| Compound | Symmetry | System | Theory | Remark | Result |
|---|---|---|---|---|---|
| NiRu$_3$Al$_4$ | Im$\bar{3}$m, No. 229 | point defect Pd$_\text{Ni}$, 1 of 4 replaced | DFT (r2SCAN) | - | substitution energy -0.6 eV |
| GeSi$_3$ | Pmn2$_1$, No. 31 | (010)-oriented surface, 7.8 Å film with H-terminated surfaces | DFT-PBE | - | calculated smallest direct gap 1.253 eV |
| GaAlN$_2$ | Pmc2$_1$, No. 26 | (010)-oriented surface, film thickness 16.3 Å | DFT-PBEsol | - | mean distance to the nearest neighbour 1.880 Å; distance between the film's outermost nuclei 14.38 Å; shortest distance between two atoms 1.806 Å |
| In$_4$GaP$_2$As$_3$ | Imm2, No. 44 | - | PET-MAD-S 1.6 (machine-learned potential) | - | volume 26 Å³ per atom |
| TiW2VO8 | Cm | - | hybrid DFT (HSE06) | - | largest spin moment on one atom 1.375 μB |
| ZrTiO4 | P21 | (001) surface, 10.3 Å film | RPBE | doubtful: it includes the strain energy of another functional's geometry | surface energy 2.0 J/m² |
| wurtzite GaSb | P63mc | (11-20) surface, 8.6 Å film | revPBE+D3(BJ) | doubtful: it includes the strain energy of another functional's geometry | surface energy 0.7 J/m² |
| LaCuAl$_3$ | I4mm, No. 107 | (100)-oriented surface, film thickness 4.3 Å | DFT (r2SCAN) | - | density of states within about 0.2 eV of the Fermi level 0.611 states/eV per atom |
| tantalum(IV) telluride | P6$_3$/mmc, No. 194 | point defect Se$_\text{Te}$, 1 of 16 replaced | PBE+D3(BJ) | - | mean distance from the doped site to its 3 nearest neighbours 2.584 Å |
| W2Mo | I4/mmm | (001) surface, 18.9 Å film | EAM (force field) | - | surface energy 3.2 J/m² |
| calcium difluoride | Fm$\bar{3}$m, No. 225 | point defect Va$_\text{Ca}^{0}$, 24-site supercell | DFT-PBEsol | - | net spin moment of the cell 2 μB; largest spin moment on one atom 0.164 μB |
| SnHfO$_4$ | Cmmm, No. 65 | (100)-oriented surface, film thickness 6.8 Å | LAK | - | calculated band gap 2.4 eV |
| In5PAs4 | R3m | (11-20) surface, 6.4 Å film | WC | - | calculated smallest direct gap 0.804 eV |
| tetragonal diplatinum silicide | - | (100)-oriented surface, film thickness 7.9 Å | DFT (LDA) | - | density of states within about 0.2 eV of the Fermi level 0.560 states/eV per atom |
| Zr$_3$Si$_2$ | P4/mbm, No. 127 | (100)-oriented surface, film thickness 7.1 Å | DFT (r2SCAN) | - | work function 3.6 eV |
| zinc-blende indium monobismuthide | - | point defect Hg$_\text{In}$, 1 of 16 replaced | DFT-PBE | - | density of states within about 0.4 eV of the Fermi level 0.186 states/eV per atom |
| GeAs5Te9 | Cm | middle pair | DFT (LDA) | doubtful: it includes the strain energy of another functional's geometry | interaction energy of the pair (negative for attraction) -0.048 eV |
| B1 scandium(III) nitride | - | (001)-oriented surface, film thickness 8.9 Å | DFT-PBEsol | - | work function 3.6 eV |
| TiVO$_4$ | Cmmm, No. 65 | (010)-oriented surface, film thickness 13.0 Å | vdW-DF | - | density of states within about 0.2 eV of the Fermi level 0.359 states/eV per atom; spin polarisation near the Fermi level 99.98 %; largest spin moment on one atom 1.083 μB |
| hafnium zirconate | Pc, No. 7 | (010)-oriented surface, film thickness 15.1 Å | DFT-PBE | - | calculated band gap 3.5 eV |
| Si$_5$C | C2/m, No. 12 | point defect Va$_\text{Si}^{0}$ (site 3 of 5), 24-site supercell | GFN1-xTB (tight binding) | - | density of states within about 0.4 eV of the Fermi level 0.370 states/eV per atom |
| Al$_3$PAs$_2$ | Cm, No. 8 | - | DFT-PBE | doubtful | hole mass (harmonic mean over directions) 0.300 m_e |
| Zn2Al3 | Immm | (010) surface, 21.3 Å film | PBE+D3 | - | surface energy 1.2 J/m² |
| MnP-type zirconium monotelluride | - | (010)-oriented surface, film thickness 3.7 Å | DFT (LDA) | - | work function 4.2 eV |